compound, space group, system, functional, mean atomic volume [Å³ per atom]
rhombohedral In4BAs3Sb2, R3m, -, PET-OMat-S (machine-learned potential), 29.2
K2PbSnSb2, P3m1, -, PET-OMat-S (machine-learned potential), 38.8
rhombohedral Ta2RuAl3, R-3m, -, N12, 15.0
Ag6CuNiIn4, Cm, -, SevenNet-0 (machine-learned potential), 18.3
Si5C3, Amm2, at 4 GPa, PBEsol, 11.8
orthorhombic Sr2SnTe3Se, Ama2, -, r2SCAN, 36.2
tetragonal Ti2Ir, I4/mmm, -, r2SCAN, 15.2
monoclinic Cu2InGaSe2Te2, C2, (001)-plane biaxial strain: +3%, r2SCAN, 27.0
rhombohedral AuCoO2, R-3m, -, LDA, 10.6
orthorhombic Ga2Al2PAs3, Pmm2, -, r2SCAN+D3(BJ)-ATM, 22.0
tetragonal Cs2GeCl5I, I4mm, (110)-plane biaxial strain: +1.5%, r2SCAN, 33.9
tetragonal ZrVAl2, I4/mmm, -, r2SCAN, 16.7